Calculations on the reaction Ru(C6H6)(chd) → C12H13Ru* + H* (by C-H scission; Ru(C6H6)(chd) = (benzene)(1,3-cyclohexadiene)ruthenium) at a full inhibitor layer of acetylacetone (enol) (bound by Hacac → C5H7O2* + ½ H2; 2.5 per nm²), less one molecule per cell, on bare Ru(0001) slab (lateral cell area: 1.57 nm²) with r2SCAN+rVV10 (remark: a spectator ligand has slipped on or left its metal) yield a reacting C–H bond distance at the saddle point of 1.56 Å, a reacting H–Ru bond distance at the saddle point of 1.66 Å and a reacting C–Ru bond distance at the saddle point of 2.22 Å.